DFT results

Compound	Space group	Case	Theory	Remark	Result
amorphous In-Ga-Zn-O (In:Ga:Zn = 1:1:4)	-	Ga atom (neighbours O at 1.81, 1.83 and 1.85 Å; nearest metal Zn at 2.80 Å; 1.88 Å from the defect) with the most spin in its sphere at an O vacancy (charge +1; the missing O was bonded to 1 Ga and 2 Zn; nearest metals Zn at 1.8 Å, Ga at 1.9 Å, Zn at 2.3 Å, Zn at 3.5 Å and Zn at 3.6 Å)	LAK on r²SCAN geometries	not checked against measurements; a learned potential made the glass; the isotropic part lacks core polarization; this form is never the stable one in HSE06	A_iso(⁶⁹Ga) 970 MHz; smallest-magnitude principal component of the ⁶⁹Ga HFC tensor 909 MHz; ⁶⁹Ga hyperfine coupling Ayy (intermediate-magnitude principal value) 911 MHz; ⁶⁹Ga HFC tensor principal value of greatest magnitude 1091 MHz
(111)-oriented polar orthorhombic Hf₀.₅Zr₀.₅O₂ (space group Pca2_1) between short-circuited (0001)-oriented ruthenium electrodes	-	6 cation planes thick, ordered alloy, hcp Ru strained to fit the film, abrupt single-domain model, polarization counted from cubic fluorite, polarized from bottom to top, with one O vacancy in the outermost layer at the bottom interface, one per 45 Å², neutral cell, planes counted from the interface that the polarization points away from	r²SCAN+rVV10	not checked against measurements	energy shift of the bands in cation layer 1 upon defect formation (EF set to zero) -0.02 eV; energy shift of the bands in cation layer 2 upon defect formation (EF set to zero) -0.13 eV; energy shift of the bands in cation layer 3 upon defect formation (EF set to zero) -0.08 eV; energy shift of the bands in cation layer 4 upon defect formation (EF set to zero) -0.05 eV; energy shift of the bands in cation layer 5 upon defect formation (EF set to zero) -0.03 eV; energy shift of the bands in cation layer 6 upon defect formation (EF set to zero) -0.01 eV
slab model of the tetragonal ZrO₂ (100) surface (P42/nmc, free-standing, 8 cation layers)	-	indexed with a = 3.6 Å, b = 3.6 Å, c = 5.2 Å, clean slab biaxially strained by +1.5%	one-shot HSE06 on r²SCAN+rVV10 orbitals and geometries	not checked against measurements	bulk energy difference ΔE (equally strained parent crystal minus unstrained monoclinic P21/c) 111.6 meV per cation
InGaZnO₄ with an amorphous structure	-	reaction Ga-O + HF → Ga-F + H-O of one molecule with one Ga-O bond, single site picked for low TS energy, d(Ga–O) = 2 Å, attacked Ga coordination 5 O, leaving O coordination 2 Ga + 2 In, angles to the bond at that O = 93°, 100°, 121°	r²SCAN+rVV10	this method missed its lab check on reaction energies; a learned potential made the glass; other bonds change too; the search is unsure in glasses with a metal; the molecule splits at another bond first; the attacked bond doesn't fully break	ΔEr with respect to the isolated gas molecule and the empty glass host (exothermic if < 0) -1.11 eV
amorphous indium-zinc oxide (1:5 In:Zn)	-	Zn atom (bonded to 5 O at 2.02 to 2.28 Å), undefected host, quenched structure no. 2	HSE06 on r²SCAN geometries	such values missed their lab check; a learned potential made the glass	QCC C_Q for Zn-67 17.1 MHz
bare Mo(110)	-	reaction Mo(NMe2)4 → Mo(NMe2)3* + NMe2* (Mo(NMe2)4 = tetrakis(dimethylamido)molybdenum) at a full inhibitor layer of butanethiol (bound by BuSH → C4H9S* + ½ H2; 5.9 per nm²), 1.54 nm² cell, gas at 10 Pa	transition-state theory on r²SCAN+rVV10	not checked against measurements; a surface atom is drawn up, over an unknown barrier; from a constrained structure, not a true saddle; with estimated vibrations	log₁₀ of the Arrhenius prefactor for the surface reaction starting from the adsorbed state, in s⁻¹, at 250 °C 9.4; log10 of the first-order rate constant for reaction of the adsorbed species, in s⁻¹, at 250 °C -61.6
beta-Si₃N₄	P6₃/m	complex of a N vacancy defect and a Si vacancy defect (VN–VSi), charge 0, spin 1/2, on the N site with 3 Si at a mean 1.73 Å, about Cs symmetry, nucleus: N with 2 Si at 1.62 to 1.63 Å, 3.06 Å from the atom with the most spin, mean of 2 alike	DFT-HSE06	-	l = 1 component of the spin population in the atom's PAW sphere 0.038 electrons
CF₃⁻ formation from Sb(CF₃)Cl₂ by gas-phase DEA with loss of neutral SbCl₂	-	-	ωB97M-V//ωB97X-D3(BJ)	not checked against measurements	thermochemical threshold at 0 K 0.47 eV
aqueous [Y(C6H4O2)(H2O)7]⁺	-	capped square antiprismatic, singlet, ligand bound by 2 phenolic O; ligand, in any protonation state: catecholate	ωB97M-V/SMD//B3LYP-D4 with no outer waters	-	highest occupied orbital eigenvalue εH -7.245 eV; LUMO eigenvalue (state may have diffuse character) 0.435 eV; solvation energy ΔE_solv in implicit solvent -406.2 kJ/mol; magnitude of the dipole moment with the center of mass as origin 21.03 D
p(2×2)-O/Ir(111) (0.25 ML, fcc hollow)	-	C atom (bonded to 3 H and N; one of 2 alike) of intact adsorbed HNMe2, areal coverage of 0.98 per square nanometer	PBEsol ΔSCF on r²SCAN+rVV10 geometries	its lab check passed, but had no case like this	Fermi-referenced C 1s XPS binding energy calibrated to a single measured peak 285.20 eV
SiHI₂_ads → SiHI_ads + I_ads on silicon-terminated NiSi₂(111)	-	-	RPBE//rev-vdW-DF2	not checked against measurements	energy change of the surface reaction, each species adsorbed on its own -0.09 eV
wurtzite AlN	P6₃mc	C interstitial (Cᵢ), total magnetic moment 1 μB for q = -1 and 0 μB for q = -2, metastable configuration at q = -1	DFT-r2SCAN	such energies were too low in their lab check	vertical emission energy for radiative capture of an electron by the defect in charge state -1 0.22 eV; optical ionization energy (vertical) for electron detrapping from charge -2 2.06 eV; vertical emission energy for radiative capture of a hole by the defect in charge state -2 2.85 eV; vertical photoionisation energy for hole release from charge state -1 4.69 eV
monoclinic HfO₂	P2₁/c	Sr substituting for Hf (SrHf), total magnetic moment 2 μB for q = +2 and 1 μB for q = +1, metastable configuration at q = +1	HISS + one-dimensional multiphonon theory with HSE06 coupling	the host also self-traps holes; such values missed their lab check badly, and real capture can be far faster	direct NMP hole capture cross section, 300 K, charge state +1 1.7e-17 cm²
polar o-Hf₀.₅Zr₀.₅O₂ with 6.25% of the cations replaced by Ce	-	in-plane lattice fixed to the polar phase's (111) plane at +3% biaxial strain, most stable orientation of this phase, one Hf₁₅Zr₁₅Ce₂O₆₄ special quasirandom structure	DFT-r2SCAN	not checked against measurements	shortest lattice parameter of the pseudocubic cell 5.150 Å; intermediate pseudocubic lattice parameter 5.154 Å; largest of the three pseudocubic cell lengths 5.359 Å
amorphous In-Ga-Zn oxide (In:Ga:Zn = 5:1:6)	-	Zn atom (neighbours O at 1.92, 1.97, 2.10 and 2.35 Å; H at 1.64 Å; nearest metal Zn at 2.78 Å; 1.64 Å from the defect) at an O vacancy holding two H (charge 0; as two H on metals; the missing O was bonded to 1 In and 3 Zn; nearest metals Zn at 1.9 Å, Zn at 1.9 Å, In at 2.1 Å, Zn at 2.2 Å and In at 3.6 Å)	DFT-r2SCAN	such values missed their lab check; a learned potential made the glass	QCC C_Q for Zn-67 -19.0 MHz; electric field gradient asymmetry parameter 0.64
In(CH₃)₃ + CH₃ → In(CH₂)(CH₃)₂ + CH₄ (abstraction, gas phase)	-	-	PW6B95-D3(BJ)//ωB97X-D3(BJ)	-	298 K reaction enthalpy -21.5 kJ/mol